Computed values

Calculations on a surface Ta atom (bonded to H and 10 Ta; level with the adsorbate-free surface's top heavy atom; one of 3 alike) beside reacted AsH3 (split into As (on Ta) and 3 × H (on Ta)) on uncovered (110) face of tantalum (adsorbed at an areal density of 0.81/nm²) with RPBE ΔSCF on r²SCAN+rVV10 geometries (remark: its lab check passed, but had no case like this; other products may be lower) yield a core-level Ta 4f7/2 binding energy (from the Fermi level, calibrated to one measured line) of 21.84 eV and a core-level Ta 4f7/2 binding-energy shift (relative to the substrate's own line) of 0.27 eV.